amorphous InGaZnO4 (cooled at 3 K/ps), Ga atom (bonded to 4 O; 3.65 Å from the defect) at an O vacancy (charge 0; the missing O was bonded to 1 In and 2 Ga; nearest metals Ga at 1.5 Å, Ga at 1.7 Å, In at 2.4 Å, In at 3.2 Å and Ga at 3.6 Å) by LAK on r2SCAN geometries (remark: such values missed their lab check; a learned potential made the glass) -> quadrupole coupling C_Q of ⁷¹Ga 13.0 MHz